Computed values

formula  space group  system  method  remark  result
UNi2P2  I4/mmm  -  PBEsol+SOC  -  density of states within about 0.2 eV of the Fermi level 1.427 states/eV per atom; largest spin moment on one atom 1.045 μB; largest orbital moment on one atom, in size 1.082 μB
Co2PdNi2  -  (10-11)-oriented slab, ca. 9 Å thick, in the ordered crystal's own setting, outermost Pd sites occupied by Pt  LDA  -  density of states within about 0.2 eV of the Fermi level 1.383 states/eV per atom; spin polarisation near the Fermi level -62.67 %; largest spin moment on one atom 1.829 μB
AuBi  P63/mmc  -  PBEsol  -  formation energy -0.06 eV per atom
Cr3Mn3O8  C2/m  W-for-Cr substitution (WCr) (site 1 of 2), 1/6 substitution  LDA  not the ground state  theoretical gap between filled and empty levels 0.000 eV
HfPt2NiSi4  Pm  Au-for-Pt substitution (AuPt) (9-fold site), 1/8 substitution  PET-OMAD-S (machine-learned potential)  -  substitution energy 1.38 eV
TaW2Mo (010) surface  Immm  film 4.5 angstroms in thickness  HSE06  -  density of states within about 0.2 eV of the Fermi level 0.834 states/eV per atom
Ta3TeSe5  Cm  -  rVV10  -  density of states within about 0.4 eV of the Fermi level 0.392 states/eV per atom; shear modulus (Hill average) 25.14 GPa; Young's modulus (Hill average) 62.87 GPa; highest zone-centre vibration of the computed cell 261.1 cm⁻¹; energy of mixing from TaTe2 and TaSe2 in the C2/m structure -2.989 meV/atom; Poisson's ratio (Hill average) 0.250
monoclinic aluminum niobate  -  -  HSE06  -  volume 11.7 Å³ per atom
RbMgRhCl6 (11-20) surface  P312  film 9.4 angstroms in thickness  HSE06  -  surface energy 0.32 J/m²
BaLaTe2 (11-20) surface  R-3m  film 9.3 angstroms in thickness  PBEsol  -  work function 2.74 eV
sodium bismuth titanate (NaBiTi2O6)  P4mm  Sn-for-Bi substitution (SnBi), 1/4 substitution  r²SCAN  -  net spin moment of the cell 1 μB; largest spin moment on one atom 0.200 μB
In2GaBP4  Pm  As substituting for P (site 4 of 4), 1 in 16  LDA  -  substitution energy -0.14 eV
UIr2Ge2  P4/nmm  -  LDA  not the ground state  density of states within about 0.2 eV of the Fermi level 1.810 states/eV per atom; spin polarisation near the Fermi level 68.60 %; largest spin moment on one atom 1.180 μB
HfTi2C3  I4/mmm  (110) surface, 13.3 Å film  r²SCAN  -  mean distance to the nearest neighbour 2.143 Å; distance between the film's outermost nuclei 11.28 Å; shortest distance between two atoms 2.081 Å
Au6Cu5In (001) surface  P2/m  film 6.6 angstroms in thickness  r²SCAN  doubtful  density of states within about 0.2 eV of the Fermi level 0.412 states/eV per atom
Ti4Mo (101) surface  I4/m  film 8.7 angstroms in thickness  SCAN+rVV10  -  work function 3.76 eV